DFT results

| crystal | space group | case | method | remark | result |
|---|---|---|---|---|---|
| cubic Sr2RuAlSe6 (strontium ruthenium aluminum selenide) | Fm-3m | - | WC | - | magnetic moment 0.19 μB/atom |
| Fe3Sn | P63/mmc | +1% uniaxial strain along [1-100] | DFT-PBEsol | - | mean transverse strain -0.289 % |
| monoclinic Pb2MgMoO6 (lead magnesium molybdenum oxide) | C2/m | - | PET-OMat-S (machine-learned potential) | - | volume 13.0 Å³/atom |
| trigonal Pb2CdZnO2S2 | P3m1 | - | DFT (LDA) | - | theoretical smallest direct gap 1.984 eV |
| tetragonal ScTaRuIn intermetallic | P4mm | - | RPA@r2SCAN | - | formation energy -0.32 eV/atom |
| RbAgSiCl6 | P312 | - | DFT (r2SCAN) | doubtful | hole mass (harmonic mean over directions) 4.657 m_e |
| tetragonal LiAgCrO4 (lithium silver chromium oxide) | I-4 | +3.6% uniaxial deformation along [001] | hybrid DFT (HSE06) | - | theoretical band gap 3.28 eV |
| HfZrB | P2/m | -0.8% biaxial strain in the (001) plane | DFT (r2SCAN) | - | density of states within about 0.4 eV of the Fermi level 0.563 states/eV per atom; energy relative to the unstrained cell 2.179 meV/atom; mean in-plane stress, positive in tension -2.644 GPa |
| Ag12NiIn3 | P4/mmm | +2.4% uniaxial strain along [001] | DFT (r2SCAN) | - | lattice constant a 4.136 Å; lattice constant c 16.59 Å; density 9.936 g/cm³; mean distance to the nearest neighbour 2.872 Å; shortest distance from Ni to its first shell of neighbours 2.784 Å; longest distance from Ni to its first shell of neighbours 2.924 Å |
| cubic VRu3 intermetallic | Pm-3m | - | MACE-MPA-0 (machine-learned potential) | - | volume 13.8 Å³/atom |
| cubic NbMn2Ga intermetallic | Fm-3m | cell parameters taken from MoMn2Ga | DFT (r2SCAN) | - | mean distance to the nearest neighbour 2.653 Å; mean distance from the Nb site to its 8 nearest neighbours 2.653 Å |
| trigonal Pd2AuNiSn4 intermetallic | P-3m1 | - | mBEEF | - | formation energy -0.46 eV/atom |
| tetragonal C4H12Cl2CoN20 | P4nc | under an applied pressure of 8 GPa | PET-OMat-S (machine-learned potential) | without LO-TO splitting | highest zone-center phonon 3500 cm-1 |
| rhombohedral SnSc2Se4 (tin scandium selenide) | R-3m | - | DFT (LDA) | - | theoretical smallest direct gap 1.137 eV |
| rhombohedral Ba3Bi4O9 (barium bismuth oxide) | R32 | - | DFT-PBEsol | - | theoretical band gap 1.60 eV |
| inverse spinel Fe3O4 | - | +2% axial strain along [110] at fixed cross-section | DFT (r2SCAN) | - | theoretical band gap 0.00 eV |
| tetragonal SrY3Mg4 intermetallic | P4/mmm | - | DFT-PBEsol | - | density 3.306 g/cm³; mean distance to the nearest neighbour 3.298 Å; lattice constant a 5.456 Å; lattice constant c 7.620 Å; mean distance from the Y site to its 8 nearest neighbours 3.308 Å |
| trigonal Zn2Hg2STe3 | P3m1 | - | Stillinger-Weber (force field) | - | elastic constant C44 17.73 GPa; Poisson's ratio (Hill average) 0.342; longitudinal speed of sound in a polycrystal 3.322 km/s; transverse speed of sound in a polycrystal 1.629 km/s; elastic Debye temperature 178.0 K |
| tetragonal MgZn2WN4 (magnesium zinc tungsten nitride) | I-42m | - | mBJ | - | theoretical band gap 3.09 eV |
| TiCo2 | I41/amd | - | DFT (r2SCAN) | doubtful: it includes the strain energy of another functional's geometry | formation energy -0.16 eV/atom |
| orthorhombic Cd3CaO4 (cadmium calcium oxide) | Cmmm | -0.5% (001) biaxial strain | MS-B86bl | - | volume 13.6 Å³/atom |
| tetragonal Hf2IrSi2 (hafnium iridium silicide) | P4/mbm | - | PET-OMat-S (machine-learned potential) | - | shear modulus (Hill average) 101.7 GPa; Young's modulus (Hill average) 256.1 GPa; elastic constant C11 315.2 GPa; elastic constant C12 147.2 GPa; elastic constant C13 114.2 GPa; elastic constant C33 240.2 GPa |
| MnP-type VS | - | -2.4% (010) biaxial strain | PBEsol+DMFT | - | largest lasting moment of a d shell in the paramagnet 0.395 μB; largest instantaneous moment of a d shell 1.873 μB; mass enhancement of the quasiparticles 1.447 |
| rhombohedral Hf2FeN (hafnium iron nitride) | R-3m | - | DFT-PBEsol | - | volume 13.8 Å³/atom |
| tetragonal CuAuSn intermetallic | I4/mmm | - | DFT-PBEsol | - | volume 17.7 Å³/atom |
| tetragonal Pt5Ni4Co intermetallic | P4/mmm | +5.4% [110]/[001] shear strain | PBEsol+DMFT | - | theoretical band gap 0.00 eV |
| C8H5ClN4 | P-1 | - | DFT (LDA) | doubtful: it includes the strain energy of another functional's geometry | formation energy -0.08 eV/atom |
| C14 TaCo2 | P63/mmc | +3.6% biaxial strain in the (10-10) plane | DFT (r2SCAN) | - | density of states within about 0.4 eV of the Fermi level 1.420 states/eV per atom; energy relative to the unstrained cell 43.66 meV/atom; mean in-plane stress, positive in tension 14.91 GPa |
| monoclinic SnGe (tin germanide) | C2/m | -3.6% (010) biaxial strain | revTPSS | - | density of states within about 0.2 eV of the Fermi level 0.381 states/eV per atom; energy relative to the unstrained cell 32.52 meV/atom; mean in-plane stress, positive in tension -7.303 GPa |
| cubic Hf2CrMn intermetallic | Fm-3m | -1% uniaxial deformation along [111] | hybrid DFT (HSE06) | - | theoretical band gap 0.00 eV |
| orthorhombic Pd4Cu3Ag2 intermetallic | Immm | - | PET-MAD-S 1.6 (machine-learned potential) | without LO-TO splitting | highest zone-center phonon 197 cm-1 |
| monoclinic Cs4CdZnSn2 intermetallic | C2/m | - | DFT-PBEsol | - | volume 42.9 Å³/atom |